Calculations on the I adatom on Cp-covered Ru(0001) (1.9 Cp nm⁻²) (A = 1.59 nm²) with RPBE//rev-vdW-DF2 (remark: the same calculation in rev-vdW-DF2 missed its lab check on clean surfaces; the clean surface's cell may differ in width) yield a weakening of adsorption relative to the clean surface (positive if weaker) of 0.20 eV.
Calculations on SiH3 adsorbed on Rh(211) precovered with hexafluoroacetylacetonate at 1.7 per nm² (1.78 nm² cell, hfac: hexafluoroacetylacetonate) with r²SCAN+rVV10//rev-vdW-DF2 (remark: the same calculation in rev-vdW-DF2 missed its lab check on clean surfaces; an adsorbed state may be short-lived; a bond is so stretched that an adsorbate may be little more than its pieces; the layer has a lower arrangement that the search missed; the search may have missed a lower arrangement of the layer; the slab's lower magnetic state isn't used; the clean surface's cell may differ in width) yield a weakening of adsorption relative to the clean surface (positive if weaker) of 0.10 eV.
Calculations on CHOH adsorbed on Ir(211) precovered with 1.6 (EtCp) per nm² (1.82 nm² cell) with rev-vdW-DF2 (remark: this method missed its lab check on clean surfaces; the clean surface's cell may differ in width) yield a weakening of adsorption relative to the clean surface (positive if weaker) of -0.03 eV.
Calculations on CH2OH adsorbed on Mo(321) precovered with 1.2 PhEt per nm² (1.67 nm² cell, PhEt: ethylbenzene) with RPBE//rev-vdW-DF2 (remark: the same calculation in rev-vdW-DF2 missed its lab check on clean surfaces; the clean surface's cell may differ in width) yield a weakening of adsorption relative to the clean surface (positive if weaker) of 0.15 eV.
Calculations on SiH3SiH2SiH2 adsorbed on Ru/Si-terminated CsCl-type RuSi(110) precovered with 12.3 O per nm² (0.97 nm² cell) with rev-vdW-DF2 (remark: this method missed its lab check on clean surfaces; the surface itself rearranges; the layer rearranges into a lower form than its reference; an adsorbate has partly split; the search may have missed a lower arrangement of the layer; may include a further rebuilding of the surface) yield a weakening of adsorption relative to the clean surface (positive if weaker) of 3.10 eV.